Simulation summary

[HSE06 ΔSCF on r2SCAN+rVV10 geometries] low-cristobalite SiO2 (101) facet terminated by single silanols at 4.9/nm², Mn atom (in HMnO; bonded to O, and to 2 O of the surface) of the adsorbed product of the step O-Mn(EtCp)* + H2O → O-Mn(OH)* + EtCpH (earlier: Mn(EtCp)2 binds at O-H and loses EtCp as EtCpH), adsorption density 0.61 nm⁻² (remark: its lab check passed, but had no case like this; its calibration, in a metal, may not carry over; the product may have lower forms; less sure, as electrons probably drifted into a level that the hole pulls down; about the mean of a spin-split line; less sure for a transition metal in a compound): core-level Mn 2p3/2 binding energy (from the vacuum level of the adsorbate-free surface, calibrated to one measured line) = 648.33 eV